{"compound": "Pt8Ge", "space_group": "I4/mmm", "method": "r²SCAN", "volumetric mass density [g cm⁻³]": 19.82, "energy above the convex hull of competing phases [meV per atom]": 52, "E_coh [eV/atom]": 5.57, "Fermi-level density of states [per eV per atom]": 1.09}
{"compound": "Ca6In2NF", "space_group": "Fm-3m, No. 225", "method": "r²SCAN", "K0 [GPa]": 44}